| Formula | System | Method | Remark | ¹⁷⁷Hf A-tensor eigenvalue of smallest magnitude [MHz] | Hafnium-177 hyperfine interaction tensor eigenvalue with the middle absolute value [MHz] | ¹⁷⁷Hf principal hyperfine coupling constant (largest in magnitude) [MHz] |
|---|---|---|---|---|---|---|
| m-hafnium oxide | substitutional fluorine on the oxygen site neighboring substitutional niobium on the hafnium site, charge +1, spin 1/2, on the O site with 3 Hf at a mean 2.08 Å, about C1 symmetry, nucleus: Hf with 7 O at 2.04 to 2.25 Å, 3.56 Å from the atom with the most spin | HSE06 | hardly checked against measurements for such a metal; the isotropic part lacks core polarization | 7.60 | 8.23 | 9.23 |